Calculated properties

r2SCAN+rVV10 run on ZnSi₃C₂N₂ in P-4m2 finished: calculated band gap = 2.2 eV
r2SCAN+D3 with independent particles and HSE06's gap run on LuSb₃F₁₂ in Cm, gap: HSE06, wavelength: 589, thickness: 500 finished: electronic permittivity by independent particles = 2.80
the learned potential PET-MAD (on structures that it relaxed and DFT didn't) run on lithium thiogallate in I-42d, ion: Li, by: vacancy finished: migration barrier for Li by vacancies, by a learned potential = 0.44 eV, migration barrier for Li by vacancies in all three directions, by a learned potential = 0.44 eV
DFT-r2SCAN run on ZrMn2 in P63/mmc finished: net moment = 0.0 μB/atom
DFT-r2SCAN run on KPt4BAs2 in P4/mmm finished: energy of formation = -0.4 eV/atom
r2SCAN+U run on Al₅CrO₆(OH)₆ in Cm finished: volume = 8 Å³/atom
DFT-r2SCAN run on LaAu₅O₈ in I-4 finished: bulk modulus = 117 GPa
DFT-r2SCAN run on BaMn₂O₂(AsO₄) in I4mm finished: largest atomic moment = 2.83 μB, magnetisation = 0.00 T, size of the spin polarisation at Fermi level = 0.0 %, lead of parallel spins over the best other order = -44 meV per magnetic atom
DFT-r2SCAN run on CrB3S6 in P63/m finished: energy of formation = -0.6 eV/atom
DFT-r2SCAN run on Hf2ON2 in P-3m1 finished: density = 11.24 g/cm³, energy above competing phases = 165 meV/atom, cohesive energy = 7.33 eV/atom
DFT-HSE06 run on Li₂TiN₂ in P-3m1 finished: calculated band gap = 1.9 eV
r2SCAN+rVV10 run on CsCu₂I₃ in I-4 finished: calculated least direct gap = 1.69 eV
DFT-HSE06 run on Sr2HgSnTe4 in P4/mmm finished: volume = 34 Å³/atom
DFT-r2SCAN run on SrHgSn in P6₃mc finished: bulk modulus = 37 GPa
DFT-r2SCAN run on KNaHfO3 in C2/c finished: density = 5.01 g/cm³, cohesive energy = 5.55 eV/atom
r2SCAN+rVV10 run on U6Ni6Sb5As3 in R3 finished: largest atomic moment = 1.97 μB, magnetisation = 0.36 T, lead of parallel spins over the best other order = 6 meV per magnetic atom